{"formula": "Al(NMe2)3 adsorbed on bare Ru(0001)", "case": "molecularly adsorbed at 0.99 per nm²", "xc": "vdW-DF2", "shortest bond length between an Al atom of the adsorbate and an Ru atom of the surface [Å]": 2.69}